niobium tungsten molybdenum selenide NbWMoSe6 (space group Cm, monoclinic) by rev-vdW-DF2 (remark: doubtful: it includes the strain energy of another functional's geometry) -> formation energy per atom -0.70 eV/atom
CoAg3Cu2 (space group P3m1) by BEEF-vdW (remark: doubtful: it includes the strain energy of another functional's geometry) -> formation energy per atom 0.23 eV/atom